First-principles data

o-hafnium oxide in Pca2₁, defect pair of a La dopant on a Hf site and a Ta dopant on a Hf site (La_Hf–Ta_Hf), charge -1, spin 1/2, about C1 symmetry, nucleus: Hf with 7 O at 2.03 to 2.27 Å, 3.43 Å from the atom with the most spin by DD-PBE0 on HSE06 geometries (remark: hardly checked against measurements for such a metal; the electron may be partly the host's own; the isotropic part lacks core polarization) => isotropic hyperfine coupling constant of ¹⁷⁷Hf 6.07 MHz, ¹⁷⁷Hf anisotropic hyperfine parameter b (A∥ = a + 2b) 0.22 MHz